Calculated properties

| Crystal | Symmetry | Case | Functional | Result |
|---|---|---|---|---|
| monoclinic PtNb8S20 (201) surface | C2/m | terminated by a half layer of S over 2 S and S | r²SCAN+rVV10 | out-of-plane displacement of outer sulfur atoms (positive away from the slab centre) -0.03 Å |
| hexagonal TiPtGa (10-10) surface | P63/mmc | terminated by PtGa over 2 Ti | DFT (r2SCAN) | out-of-plane displacement of outer platinum atoms (positive away from the slab centre) -0.08 Å; out-of-plane displacement of outer gallium atoms (positive away from the slab centre) 0.05 Å |
| orthorhombic CsPbBr3 (101) surface | - | terminated by Br over Cs | r²SCAN+rVV10 | out-of-plane displacement of outer bromine atoms (positive away from the slab centre) 0.01 Å |
| full-Heusler Co2MnGa (111) surface | - | terminated by a half layer of Mn over Co | DFT (r2SCAN) | out-of-plane displacement of outer manganese atoms (positive away from the slab centre) -0.03 Å |
| rhombohedral ZrNb3C4 (01-12) surface | R-3m | terminated by a half layer of ZrNb over 2 C | DFT (r2SCAN) | out-of-plane displacement of outer zirconium atoms (positive away from the slab centre) -0.03 Å; out-of-plane displacement of outer niobium atoms (positive away from the slab centre) -0.26 Å |
| tetragonal BaRhGe3 (100) surface | I4mm | terminated by BaRhGe3 over BaRhGe3 | DFT (r2SCAN) | out-of-plane displacement of outer barium atoms (positive away from the slab centre) 0.12 Å; out-of-plane displacement of outer rhodium atoms (positive away from the slab centre) -0.17 Å |
| monoclinic KAu(SO4)2 (010) surface | C2/c | terminated by 2 O over 2 O and 2 O | DFT (r2SCAN) | out-of-plane displacement of outer oxygen atoms (positive away from the slab centre) 0.04 Å |
| Sr2Au4Ge3Si | P-4m2 | (001) surface, ending in half a plane of Au over Ge | DFT (r2SCAN) | out-of-plane displacement of outer gold atoms (positive away from the slab centre) -0.51 Å |
| orthorhombic Mn3As (001) surface | Cmcm | terminated by Mn3As over Mn3As | DFT (r2SCAN) | out-of-plane displacement of outer arsenic atoms (positive away from the slab centre) 0.11 Å |
| monoclinic CsSnCl3 (001) surface | - | terminated by Cl over Sn | r²SCAN+rVV10 | out-of-plane displacement of outer chlorine atoms (positive away from the slab centre) 0.07 Å |
| BaAg2SiSe4 | I-42m | (101) surface, ending in half a plane of Ba over Se | r²SCAN+rVV10 | out-of-plane displacement of outer barium atoms (positive away from the slab centre) -0.47 Å |
| tetragonal Ta5Sb4 (310) surface | I4/m | terminated by Sb (out of TaSb) over Ta, Sb, Ta (out of TaSb) and Ta | DFT (r2SCAN) | out-of-plane displacement of outer antimony atoms (positive away from the slab centre) 0.31 Å |
| orthorhombic Pr3Ag4Sn4 (011) surface | Immm | terminated by PrAg over Sn | DFT (r2SCAN) | out-of-plane displacement of outer silver atoms (positive away from the slab centre) -0.46 Å; out-of-plane displacement of outer praseodymium atoms (positive away from the slab centre) -0.18 Å |
| orthorhombic BaHfTe3 (101) surface | Pnma | terminated by a half layer of Te over Ba | r²SCAN+rVV10 | out-of-plane displacement of outer tellurium atoms (positive away from the slab centre) 0.08 Å |
| inverse perovskite Ti3InC (111) surface | - | terminated by a half layer of C over Ti3In | DFT (r2SCAN) | out-of-plane displacement of outer carbon atoms (positive away from the slab centre) -0.32 Å |
| tetragonal V3S (110) surface | I-42m | terminated by V over 2 V | DFT (r2SCAN) | out-of-plane displacement of outer vanadium atoms (positive away from the slab centre) -0.39 Å |
| tetragonal Mg4Rh3Cu (100) surface | I4/mmm | terminated by Mg4Rh3Cu over Mg4Rh3Cu | DFT (r2SCAN) | out-of-plane displacement of outer magnesium atoms (positive away from the slab centre) 0.10 Å; out-of-plane displacement of outer rhodium atoms (positive away from the slab centre) -0.14 Å; out-of-plane displacement of outer copper atoms (positive away from the slab centre) -0.24 Å |
| tetragonal Pt5ZnP (001) surface | P4/mmm | terminated by a half layer of P over 2 Pt | DFT (r2SCAN) | out-of-plane displacement of outer phosphorus atoms (positive away from the slab centre) -0.38 Å |
| triclinic Ba5In5O12 (001) surface | P-1 | terminated by a half layer of O over BaInO | DFT (r2SCAN) | out-of-plane displacement of outer oxygen atoms (positive away from the slab centre) -0.35 Å |
| tetragonal EuRh2P2 (001) surface | I4/mmm | terminated by a half layer of Eu over P | DFT (r2SCAN) | out-of-plane displacement of outer europium atoms (positive away from the slab centre) -0.01 Å |
| hexagonal Ba3CrS5 (10-10) surface | P63/mcm | terminated by Ba over S | DFT (r2SCAN) | out-of-plane displacement of outer barium atoms (positive away from the slab centre) -0.12 Å |
| rhombohedral Ga3VO7 (11-20) surface | R3m | terminated by GaO over O | DFT (r2SCAN) | out-of-plane displacement of outer gallium atoms (positive away from the slab centre) -0.38 Å; out-of-plane displacement of outer oxygen atoms (positive away from the slab centre) -0.05 Å |
| ThCr2Si2-type LaCo2P2 | I4/mmm | (101) surface, ending in P over Co | DFT (r2SCAN) | out-of-plane displacement of outer phosphorus atoms (positive away from the slab centre) 0.01 Å |
| triclinic CoAuF6 (111) surface | P-1 | terminated by F (out of CoAuF2) over a half layer of F, a half layer of F, CoAuF (out of CoAuF2) and 2 F | r²SCAN+U+rVV10 | out-of-plane displacement of outer fluorine atoms (positive away from the slab centre) -0.03 Å |